Calculated properties

Q: What does r2SCAN + spin-orbit coupling give for B31 RhSi (DFT-r2SCAN optimised structure, b$_{0}$ < a$_{0}$ < c$_{0}$)?
A: The product ρλ of resistivity and mean free path (constant mean free path, along a) is 109 ×10⁻¹⁶ Ω m², the product ρλ of resistivity and mean free path (constant mean free path, along b) is 16.4 ×10⁻¹⁶ Ω m², the product ρλ of resistivity and mean free path (constant mean free path, along c) is 31.6 ×10⁻¹⁶ Ω m² and the product ρλ of resistivity and mean free path (constant mean free path, from the conductivity's mean over directions) is 29.4 ×10⁻¹⁶ Ω m².

Q: What does rev-vdW-DF2 give for a 6-atom iridium nucleus on the surface of monolayer WSe$_{2}$ (most stable structure located, not reacted with the substrate) (remark: the same calculation in r2SCAN+rVV10 missed its lab check; rests on an intact structure that is metastable against reacting with the surface; the program warned about an electronic state)?
A: The energy to split into adsorbed clusters of 4 and 2 atoms is 5.06 eV.